DFT results

crystal & symmetry & system & functional & remark & result & experiment \\
\hline
orthorhombic WP & - & under an applied pressure of 12 GPa & LDA (VWN) & - & electronic DOS in a window of about ±0.2 eV centered on the Fermi energy 0.402 states/eV per atom & - \\
ZnO & P4/mmm & -3% equibiaxial strain in (001), other strain components zero & LDA+U & - & strain energy E$_{s}$ 52.79 meV/atom; ⟨σ$_{∥}$⟩ (tension positive) -21.34 GPa & - \\
IrOS & Cmmm & - & PBE+U & - & electronic DOS in a window of about ±0.2 eV centered on the Fermi energy 0.585 states/eV per atom & - \\
bcc Fe & Im-3m & - & PBEsol & - & c$_{12}$ 169.6 GPa; c$_{44}$ 131.7 GPa; largest atomic spin magnetic moment 2.124 μB & C12 = 140 GPa (α, 298 K), C44 = 116 GPa (α, 298 K), ordered moment = 2.175 μB (α, for Fe, 300 K, spin moment) \\
Ti$_{4}$FeIr$_{2}$Ni & R-3m & - & PBE & - & electronic DOS in a window of about ±0.2 eV centered on the Fermi energy 0.794 states/eV per atom; near-E$_{F}$ spin polarization 17.57 %; largest atomic spin magnetic moment 1.321 μB & - \\
GeCrTe$_{3}$ & - & two-dimensional structure, biaxial in-plane strain ε = +3.6% & HSE06 & - & net spin moment 0.60 μ_B/atom & - \\
InGaN2 & P3m1 & +4.5% biaxial strain in the (0001) plane & GFN1-xTB (tight binding) & - & strain energy E$_{s}$ 27.34 meV/atom; ⟨σ$_{∥}$⟩ (tension positive) 6.136 GPa & - \\
Nb$_{2}$CN & P4/mmm & - & PW91 & doubtful: it includes the strain energy of another functional's geometry & total-energy difference E − E(ordered P4/nmm) 0.408 meV/atom & - \\